According to scalar-relativistic r2SCAN, a free pair of neutral argon and palladium atoms (lowest-lying state found, rV(r)/(Z_1Z_2) in atomic units) (remark: not checked against measurements) has a screening function (2 Å apart) of 0.000108, a screening function (2.2 Å apart) of -2.42e-06 and a screening function (2.4 Å apart) of -3.78e-05.
According to scalar-relativistic r2SCAN, a free pair of neutral cadmium and bismuth atoms (lowest-lying state found, rV(r)/(Z_1Z_2) in atomic units) (remark: not checked against measurements) has a screening function (0.4 Å apart) of 0.0608, a screening function (0.45 Å apart) of 0.0480, a screening function (0.5 Å apart) of 0.0387, a screening function (0.6 Å apart) of 0.0262, a screening function (0.7 Å apart) of 0.0178 and a screening function (0.8 Å apart) of 0.0122.
At the scalar-relativistic r2SCAN level, a free pair of neutral gallium and rhodium atoms (lowest-lying state found, rV(r)/(Z_1Z_2) in atomic units) (remark: not checked against measurements) shows a screening function (0.3 Å apart) of 0.131, a screening function (0.35 Å apart) of 0.102, a screening function (0.4 Å apart) of 0.0810, a screening function (0.45 Å apart) of 0.0657, a screening function (0.5 Å apart) of 0.0529 and a screening function (0.6 Å apart) of 0.0331.
At the scalar-relativistic r2SCAN level, a free pair of neutral nickel and krypton atoms (lowest-lying state found, rV(r)/(Z_1Z_2) in atomic units) (remark: not checked against measurements) shows a screening function (0.6 Å apart) of 0.0373, a screening function (0.7 Å apart) of 0.0255, a screening function (0.8 Å apart) of 0.0165, a screening function (0.9 Å apart) of 0.0107, a screening function (1 Å apart) of 0.00718 and a screening function (1.1 Å apart) of 0.00489.
At the scalar-relativistic r2SCAN level, a free pair of neutral cobalt and bismuth atoms (lowest-lying state found, rV(r)/(Z_1Z_2) in atomic units) (remark: not checked against measurements) shows a screening function (0.8 Å apart) of 0.0123 and a screening function (0.9 Å apart) of 0.00855.
According to scalar-relativistic r2SCAN, a free pair of neutral boron and iodine atoms (lowest-lying state found, rV(r)/(Z_1Z_2) in atomic units) (remark: not checked against measurements) has a screening function (0.2 Å apart) of 0.269, a screening function (0.25 Å apart) of 0.210, a screening function (0.3 Å apart) of 0.166, a screening function (0.35 Å apart) of 0.135, a screening function (0.4 Å apart) of 0.112 and a screening function (0.45 Å apart) of 0.0937.
At the scalar-relativistic r2SCAN level, a free pair of neutral phosphorus and ruthenium atoms (lowest-lying state found, rV(r)/(Z_1Z_2) in atomic units) (remark: not checked against measurements) shows a screening function (1.8 Å apart) of -0.000439 and a screening function (2 Å apart) of -0.000694.
At the scalar-relativistic r2SCAN level, an isolated pair of neutral Al and Ge atoms (lowest electronic state found, the interaction energy over the bare nuclei's repulsion) (remark: not checked against measurements) shows a screening function (1.8 Å apart) of 0.000224, a screening function (2 Å apart) of -0.000440 and a screening function (2.2 Å apart) of -0.000861.
At the scalar-relativistic r2SCAN level, the isolated neutral Cu–Cu diatomic system (lowest-lying state found, rV(r)/(Z_1Z_2) in atomic units) (remark: not checked against measurements) shows a screening function (2 Å apart) of -0.000334.
At the scalar-relativistic r2SCAN level, a free pair of neutral manganese and tellurium atoms (lowest-lying state found, rV(r)/(Z_1Z_2) in atomic units) (remark: not checked against measurements) shows a screening function (0.3 Å apart) of 0.132, a screening function (0.35 Å apart) of 0.104, a screening function (0.4 Å apart) of 0.0832, a screening function (0.45 Å apart) of 0.0677, a screening function (0.5 Å apart) of 0.0547 and a screening function (0.6 Å apart) of 0.0352.
At the scalar-relativistic r2SCAN level, a free pair of neutral antimony and cesium atoms (lowest-lying state found, rV(r)/(Z_1Z_2) in atomic units) (remark: not checked against measurements) shows a screening function (2.4 Å apart) of 9.26e-05, a screening function (2.6 Å apart) of 3.16e-05, a screening function (2.8 Å apart) of -3.02e-05 and a screening function (3 Å apart) of -6.75e-05.
According to scalar-relativistic r2SCAN, a free pair of neutral magnesium and iodine atoms (lowest-lying state found, rV(r)/(Z_1Z_2) in atomic units) (remark: not checked against measurements) has a screening function (0.5 Å apart) of 0.0663, a screening function (0.6 Å apart) of 0.0470, a screening function (0.7 Å apart) of 0.0341, a screening function (0.8 Å apart) of 0.0241, a screening function (0.9 Å apart) of 0.0170 and a screening function (1 Å apart) of 0.0122.
According to scalar-relativistic r2SCAN, an isolated pair of neutral I and W atoms (lowest electronic state found, the interaction energy over the bare nuclei's repulsion) (remark: not checked against measurements) has a screening function (0.4 Å apart) of 0.0598, a screening function (0.45 Å apart) of 0.0466, a screening function (0.5 Å apart) of 0.0370, a screening function (0.6 Å apart) of 0.0244, a screening function (0.7 Å apart) of 0.0163 and a screening function (0.8 Å apart) of 0.0111.
At the scalar-relativistic r2SCAN level, an isolated pair of neutral B and Co atoms (lowest electronic state found, the interaction energy over the bare nuclei's repulsion) (remark: not checked against measurements; r2SCAN's free Co atom has a configuration that isn't the lowest in CCSD(T)) shows a screening function (0.6 Å apart) of 0.0490, a screening function (0.7 Å apart) of 0.0307, a screening function (0.8 Å apart) of 0.0189, a screening function (0.9 Å apart) of 0.0114, a screening function (1 Å apart) of 0.00658 and a screening function (1.1 Å apart) of 0.00339.
At the scalar-relativistic r2SCAN level, an isolated pair of neutral V and Re atoms (lowest electronic state found, the interaction energy over the bare nuclei's repulsion) (remark: not checked against measurements; r2SCAN's free V atom has a configuration that isn't the lowest in CCSD(T); lacks spin-orbit coupling, which matters here) shows a screening function (1.6 Å apart) of -6.28e-05 and a screening function (1.8 Å apart) of -0.000226.
According to scalar-relativistic r2SCAN, a free pair of neutral neon and copper atoms (lowest-lying state found, rV(r)/(Z_1Z_2) in atomic units) (remark: not checked against measurements) has a screening function (1 Å apart) of 0.0103, a screening function (1.1 Å apart) of 0.00677, a screening function (1.2 Å apart) of 0.00439, a screening function (1.3 Å apart) of 0.00285, a screening function (1.4 Å apart) of 0.00185 and a screening function (1.5 Å apart) of 0.00122.
At the scalar-relativistic r2SCAN level, an isolated pair of neutral Zr and Au atoms (lowest electronic state found, the interaction energy over the bare nuclei's repulsion) (remark: not checked against measurements) shows a screening function (0.8 Å apart) of 0.0120, a screening function (0.9 Å apart) of 0.00814 and a screening function (1 Å apart) of 0.00555.
At the scalar-relativistic r2SCAN level, a free pair of neutral molybdenum and tellurium atoms (lowest-lying state found, rV(r)/(Z_1Z_2) in atomic units) (remark: not checked against measurements) shows a screening function (1.4 Å apart) of 0.00232, a screening function (1.5 Å apart) of 0.00166, a screening function (1.6 Å apart) of 0.00112, a screening function (1.8 Å apart) of 0.000444, a screening function (2 Å apart) of 7.45e-05 and a screening function (2.2 Å apart) of -0.000109.
According to scalar-relativistic r2SCAN, an isolated pair of neutral Pd and I atoms (lowest electronic state found, the interaction energy over the bare nuclei's repulsion) (remark: not checked against measurements) has a screening function (0.35 Å apart) of 0.0907, a screening function (0.4 Å apart) of 0.0718, a screening function (0.45 Å apart) of 0.0585, a screening function (0.5 Å apart) of 0.0484, a screening function (0.6 Å apart) of 0.0330 and a screening function (0.7 Å apart) of 0.0222.
According to scalar-relativistic r2SCAN, a free pair of neutral bromine and lead atoms (lowest-lying state found, rV(r)/(Z_1Z_2) in atomic units) (remark: not checked against measurements; lacks spin-orbit coupling, which matters here) has a screening function (1.1 Å apart) of 0.00434, a screening function (1.2 Å apart) of 0.00310, a screening function (1.3 Å apart) of 0.00222, a screening function (1.4 Å apart) of 0.00158, a screening function (1.5 Å apart) of 0.00111 and a screening function (1.6 Å apart) of 0.000759.
According to scalar-relativistic r2SCAN, a free pair of neutral niobium and technetium atoms (lowest-lying state found, rV(r)/(Z_1Z_2) in atomic units) (remark: not checked against measurements; r2SCAN's free Tc atom has a configuration that isn't the lowest in CCSD(T)) has a screening function (1.6 Å apart) of 1.88e-05, a screening function (1.8 Å apart) of -0.000293 and a screening function (2 Å apart) of -0.000369.
At the scalar-relativistic r2SCAN level, a free pair of neutral sodium and tantalum atoms (lowest-lying state found, rV(r)/(Z_1Z_2) in atomic units) (remark: not checked against measurements) shows a screening function (0.6 Å apart) of 0.0329, a screening function (0.7 Å apart) of 0.0219 and a screening function (0.8 Å apart) of 0.0152.
At the scalar-relativistic r2SCAN level, a free pair of neutral krypton and mercury atoms (lowest-lying state found, rV(r)/(Z_1Z_2) in atomic units) (remark: not checked against measurements) shows a screening function (0.8 Å apart) of 0.0125, a screening function (0.9 Å apart) of 0.00872, a screening function (1 Å apart) of 0.00609, a screening function (1.1 Å apart) of 0.00430, a screening function (1.2 Å apart) of 0.00309 and a screening function (1.3 Å apart) of 0.00224.
According to scalar-relativistic r2SCAN, a free pair of neutral potassium and mercury atoms (lowest-lying state found, rV(r)/(Z_1Z_2) in atomic units) (remark: not checked against measurements) has a screening function (0.7 Å apart) of 0.0224, a screening function (0.8 Å apart) of 0.0154, a screening function (0.9 Å apart) of 0.0108, a screening function (1 Å apart) of 0.00772, a screening function (1.1 Å apart) of 0.00563 and a screening function (1.2 Å apart) of 0.00414.
At the scalar-relativistic r2SCAN level, a free pair of neutral hydrogen and oxygen atoms (lowest-lying state found, rV(r)/(Z_1Z_2) in atomic units) (remark: not checked against measurements) shows a screening function (0.05 Å apart) of 0.754, a screening function (0.07 Å apart) of 0.684, a screening function (0.1 Å apart) of 0.599, a screening function (0.125 Å apart) of 0.541, a screening function (0.15 Å apart) of 0.490 and a screening function (0.2 Å apart) of 0.398.
According to scalar-relativistic r2SCAN, a free pair of neutral strontium and bismuth atoms (lowest-lying state found, rV(r)/(Z_1Z_2) in atomic units) (remark: not checked against measurements; lacks spin-orbit coupling, which matters here) has a screening function (1.8 Å apart) of 0.000604, a screening function (2 Å apart) of 0.000312, a screening function (2.2 Å apart) of 0.000139, a screening function (2.4 Å apart) of 4.24e-05, a screening function (2.6 Å apart) of -1.82e-05 and a screening function (2.8 Å apart) of -5.69e-05.
At the scalar-relativistic r2SCAN level, a free pair of neutral gallium and platinum atoms (lowest-lying state found, rV(r)/(Z_1Z_2) in atomic units) (remark: not checked against measurements) shows a screening function (0.8 Å apart) of 0.0112 and a screening function (0.9 Å apart) of 0.00766.
At the scalar-relativistic r2SCAN level, an isolated pair of neutral Be and Sc atoms (lowest electronic state found, the interaction energy over the bare nuclei's repulsion) (remark: not checked against measurements) shows a screening function (0.07 Å apart) of 0.621, a screening function (0.1 Å apart) of 0.525, a screening function (0.125 Å apart) of 0.463, a screening function (0.15 Å apart) of 0.412, a screening function (0.2 Å apart) of 0.333 and a screening function (0.25 Å apart) of 0.267.
At the scalar-relativistic r2SCAN level, a free pair of neutral aluminum and zinc atoms (lowest-lying state found, rV(r)/(Z_1Z_2) in atomic units) (remark: not checked against measurements) shows a screening function (1.1 Å apart) of 0.00755, a screening function (1.2 Å apart) of 0.00552, a screening function (1.3 Å apart) of 0.00410, a screening function (1.4 Å apart) of 0.00306, a screening function (1.5 Å apart) of 0.00228 and a screening function (1.6 Å apart) of 0.00168.
At the scalar-relativistic r2SCAN level, an isolated pair of neutral W and Re atoms (lowest electronic state found, the interaction energy over the bare nuclei's repulsion) (remark: not checked against measurements) shows a screening function (0.45 Å apart) of 0.0413, a screening function (0.5 Å apart) of 0.0322, a screening function (0.6 Å apart) of 0.0195, a screening function (0.7 Å apart) of 0.0123, a screening function (0.8 Å apart) of 0.00792 and a screening function (0.9 Å apart) of 0.00515.
According to scalar-relativistic r2SCAN, a free pair of neutral zinc and arsenic atoms (lowest-lying state found, rV(r)/(Z_1Z_2) in atomic units) (remark: not checked against measurements) has a screening function (0.25 Å apart) of 0.177, a screening function (0.3 Å apart) of 0.140, a screening function (0.35 Å apart) of 0.108, a screening function (0.4 Å apart) of 0.0843, a screening function (0.45 Å apart) of 0.0675 and a screening function (0.5 Å apart) of 0.0549.
At the scalar-relativistic r2SCAN level, a free pair of neutral cadmium and thallium atoms (lowest-lying state found, rV(r)/(Z_1Z_2) in atomic units) (remark: not checked against measurements) shows a screening function (0.4 Å apart) of 0.0610, a screening function (0.45 Å apart) of 0.0479, a screening function (0.5 Å apart) of 0.0385, a screening function (0.6 Å apart) of 0.0259, a screening function (0.7 Å apart) of 0.0175 and a screening function (0.8 Å apart) of 0.0119.